Calculated properties

HgZn4Se2Te3 (R3m), +1.2% strain applied along the [11-20] axis by Hartree-Fock => ΔE vs. the undeformed cell 0.832 meV per atom, tension-positive uniaxial stress 0.722 GPa
wurtz-stannite MgCu2SiS4, -3.6% biaxial strain parallel to (010) by DFT (PBEsol) => ΔE vs. the undeformed cell 19.05 meV per atom, mean in-plane normal stress in the tension-positive convention -4.486 GPa
B3N2As (I-4m2), -3.6% uniaxial strain along [001] by PET-OMAD-S (machine-learned potential) => ΔE vs. the undeformed cell 13.70 meV per atom, tension-positive uniaxial stress -14.17 GPa
Pb2ZrTiO6 (Cm), -4.5% biaxial strain parallel to (010) by DFT (PBEsol) => ΔE vs. the undeformed cell 43.20 meV per atom, mean in-plane normal stress in the tension-positive convention -12.10 GPa
In4AsP3 (Pm-3m), -2% strain applied along the [110] axis by GFN1-xTB (tight binding) => ΔE vs. the undeformed cell 1.406 meV per atom, tension-positive uniaxial stress -1.264 GPa
tetragonal KNbO3, +2% strain applied along the [001] axis by DFT (LDA) => ΔE vs. the undeformed cell 2.526 meV per atom, tension-positive uniaxial stress 3.268 GPa
Ag2CdGeSe3Te (Cm), under biaxial strain of +1.6% in the (010) plane, other dimensions fixed by PET-OMat-S (machine-learned potential) => ΔE vs. the undeformed cell 4.372 meV per atom, mean in-plane normal stress in the tension-positive convention 1.463 GPa
RbTcF6 (Fm-3m), +2% biaxial strain in the (110) plane by DFT (r2SCAN) => ΔE vs. the undeformed cell 1.112 meV per atom, mean in-plane normal stress in the tension-positive convention 0.316 GPa
C40 CrSi2, -2.4% strain applied along the [0001] axis by DFT (r2SCAN) => ΔE vs. the undeformed cell 9.123 meV per atom, tension-positive uniaxial stress -10.74 GPa
InGa3Te3Se (P3m1), -0.75% biaxial strain parallel to (0001) by PET-OMat-S+D3(BJ) (machine-learned potential) => ΔE vs. the undeformed cell 0.878 meV per atom, mean in-plane normal stress in the tension-positive convention -0.642 GPa
Sc2YAl2N5 (R3m), +3% biaxial strain parallel to (0001) by DFT (PBEsol) => ΔE vs. the undeformed cell 27.60 meV per atom, mean in-plane normal stress in the tension-positive convention 13.18 GPa
AlBN2 (P-4m2), [100] axis strained by -4.5%, remaining dimensions unchanged by DFT (PBEsol) => ΔE vs. the undeformed cell 32.56 meV per atom, tension-positive uniaxial stress -30.20 GPa
NaSr2AcTe2Se2 (P2/m), +3% strain applied along the [010] axis by PET-OMat-S (machine-learned potential) => ΔE vs. the undeformed cell 5.133 meV per atom, tension-positive uniaxial stress 1.594 GPa
SrPdO3 (C2/m), under biaxial strain of +2% in the (010) plane, other dimensions fixed by DFT (PBEsol) => ΔE vs. the undeformed cell 8.156 meV per atom, mean in-plane normal stress in the tension-positive convention 4.688 GPa
SiSn (P63mc), -2% biaxial strain in the (0001) plane by GFN1-xTB (tight binding) => ΔE vs. the undeformed cell 7.357 meV per atom, mean in-plane normal stress in the tension-positive convention -2.170 GPa
Mg2CuAlSe4 (I-42m), +1.5% biaxial strain parallel to (100) by PET-OMAD-S (machine-learned potential) => ΔE vs. the undeformed cell 1.854 meV per atom, mean in-plane normal stress in the tension-positive convention 0.821 GPa
KGeO6I (P312), +2.4% strain applied along the [1-100] axis by r²SCAN+D3(BJ) => ΔE vs. the undeformed cell 4.045 meV per atom, tension-positive uniaxial stress 3.755 GPa
YScInN3 (P3m1), -2.25% biaxial strain in the (10-10) plane, other dimensions held by PET-MAD-S 1.6 (machine-learned potential) => ΔE vs. the undeformed cell 18.05 meV per atom, mean in-plane normal stress in the tension-positive convention -10.62 GPa
HfZr4S3Se7 (P3m1), +3% uniaxial strain along [11-20], other dimensions held by CHGNet 0.3.0+D3(BJ) (machine-learned potential) => ΔE vs. the undeformed cell 3.715 meV per atom, tension-positive uniaxial stress 1.622 GPa
B1 ZnO, +0.75% strain applied along the [001] axis by rigid-ion Morse (force field) => ΔE vs. the undeformed cell 0.392 meV per atom, tension-positive uniaxial stress 1.817 GPa
Na2Li2CaP2 (R-3m), [1-100] axis strained by -2.4%, remaining dimensions unchanged by PET-OMAD-S+D3(BJ) (machine-learned potential) => ΔE vs. the undeformed cell 3.393 meV per atom, tension-positive uniaxial stress -2.610 GPa
τ-MnAl, under biaxial strain of -2.4% in the (110) plane, other dimensions fixed by HSE03 (remark: doubtful) => ΔE vs. the undeformed cell 12.64 meV per atom, mean in-plane normal stress in the tension-positive convention -5.680 GPa
Sn3Ge8Pb (P3m1), -0.75% biaxial strain parallel to (11-20) by r²SCAN+rVV10 => ΔE vs. the undeformed cell 1.275 meV per atom, mean in-plane normal stress in the tension-positive convention -1.022 GPa
HfSn3O8 (P-4m2), -1.5% strain applied along the [001] axis by optB88-vdW => ΔE vs. the undeformed cell 1.056 meV per atom, tension-positive uniaxial stress -1.684 GPa
B1 InN, -1.6% biaxial strain parallel to (110) by SOGGA => ΔE vs. the undeformed cell 7.865 meV per atom, mean in-plane normal stress in the tension-positive convention -6.243 GPa
GaS (R-3m), -1.5% strain applied along the [0001] axis by r²SCAN+D3(BJ) => ΔE vs. the undeformed cell 0.947 meV per atom, tension-positive uniaxial stress -0.713 GPa
w-BN (P63mc), +0.75% shear strain between [11-20] and [1-100] by DFT (r2SCAN) => ΔE vs. the undeformed cell 0.436 meV per atom, shear stress τ 3.155 GPa
W, +0.5% strain applied along the [111] axis by GFN1-xTB (tight binding) => ΔE vs. the undeformed cell 0.569 meV per atom, tension-positive uniaxial stress 2.032 GPa
CaSb2SnO6 (R3), under +0.75% shear between [1-100] and [0001] by MACE-MPA-0 (machine-learned potential) => ΔE vs. the undeformed cell 0.031 meV per atom, shear stress τ 0.080 GPa
K2SnHfSe4 (P2/m), under +1.12% shear between [100] and [010] by DFT (r2SCAN) => ΔE vs. the undeformed cell 0.350 meV per atom, shear stress τ 0.355 GPa
TaPd5 (Cmmm), +2.4% biaxial strain parallel to (010) by MACE-MPA-0 (machine-learned potential) => ΔE vs. the undeformed cell 12.09 meV per atom, mean in-plane normal stress in the tension-positive convention 4.850 GPa
Cd4HgS3Te2 (R3m), under +6.75% shear between [11-20] and [1-100] by Stillinger-Weber (force field) => ΔE vs. the undeformed cell 10.26 meV per atom, shear stress τ 1.750 GPa